Calculations on Cs2TiCl6 in P-3m1 with PBEsol yield an E_f of -1.92 eV per atom. Experiment gives Cs2TiCl6 (Fm-3m) a formation enthalpy of -1797 kJ/mol.
With PBEsol, we obtain for O4 Rb2 Sb1 Tl1 in Imm2, no. 44 an E_f of -1.36 eV per atom.
With HSE06, we obtain for lanthanum chromium silicide (LaCrSi2) in Cmcm, no. 63 (remark: not the ground state) an E_f of -0.56 eV per atom.
With rMS-RPBEl, we obtain for HfAg2In in F-43m an E_f of -0.02 eV per atom.
Calculations on Al2 B3 N4 Sb1 in Imm2, no. 44 with PBEsol yield an E_f of -0.44 eV per atom.
Calculations on Hf2S3Te in P3m1 with r²SCAN (remark: doubtful: it includes the strain energy of another functional's geometry) yield an E_f of -1.60 eV per atom.
Calculations on ordered In0.25Ga0.25Al0.5Sb in Cm, no. 8 with AM05 (remark: doubtful: it includes the strain energy of another functional's geometry) yield an E_f of -0.09 eV per atom.
Calculations on the Rh-Sn-Pb compound Rh4Sn7Pb in P-43m, no. 215 with MACE-MPA-0 (machine-learned potential) yield an E_f of -0.37 eV per atom.
With HSE06, we obtain for Ca2PtAuN in P4/mmm an E_f of -0.69 eV per atom.
With LDA, we obtain for Ga4 In2 P5 Sb1 in Cm, no. 8 (remark: doubtful: it includes the strain energy of another functional's geometry) an E_f of -0.25 eV per atom.
With MACE-MPA-0 (machine-learned potential), we obtain for NbZr3C4 in Pmmm an E_f of -0.81 eV per atom.
Calculations on Cl2 Pt1 Te1 in P-1, no. 2 with vdW-DF-cx yield an E_f of -0.55 eV per atom.